Computed values

| crystal | case | theory | remark | log10 of the ratio of the uptake rate on Ru(0001) to that on SiOCH at 250 °C | log10 of the ratio of the uptake rate on Ru(0001) to that on SiOCH at 350 °C |
|---|---|---|---|---|---|
| Ru(0001) (bare) versus SiOCH, represented by methylated amorphous SiO₂ with 2.8 Si–CH₃ and 1.4 OH per nm² | initial uptake of bis(ethylcyclopentadienyl)ruthenium after the inhibitor 3-hexyne (100 Pa; a layer with a one-molecule gap in each cell wherever it stays), gas-phase precursor at a pressure of 10 Pa | transition-state theory on r2SCAN+rVV10 (no better than guessing on published processes) | this method missed its lab check on sticking probabilities; first steps on ideal surfaces, not a film's selectivity; one patch of a glass that a learned potential made; the slab may have a lower form; this approach missed its lab check on selectivity; uptake on Ru(0001) is rough; uptake on SiOCH may be too high | 14.1 | 10.9 |